Ti3AlCo4 (space group Im-3m) by MS2 (remark: doubtful: it includes the strain energy of another functional's geometry) → energy of mixing ΔE_mix (reference states: TiCo and AlCo, both in space group Pm-3m) -22.88 meV atom⁻¹
TiAl3Co4 (space group Im-3m) by MS2 (remark: doubtful: it includes the strain energy of another functional's geometry) → energy of mixing ΔE_mix (reference states: TiCo and AlCo, both in space group Pm-3m) 7.482 meV atom⁻¹